| Compound | Symmetry | Case | Functional | V/N [Å3/atom] |
|---|---|---|---|---|
| Ge4S3Se5 | C2 | -2% biaxial strain in the (001) plane | DFT-PBE | 27.1 |